Calculated properties

- orthorhombic CFLaN2 [Cmcm]: strained cells' stresses (r2SCAN) longitudinal modulus, as AMSET was given it 160 GPa
- tetragonal Cd2Hg2MgTe5 [I-4m2]: r2SCAN+rVV10 lattice thermal conductivity in its best direction at 300 K by the Boltzmann equation in r2SCAN 0.75 W/(m K)